1. titanium (Ti) [P63/mmc, #194], interstitial ruthenium diffusion: RPBE on r²SCAN geometries (remark: the same calculation in r2SCAN missed its lab check) highest saddle-point energy relative to the substitutional solute 1.66 eV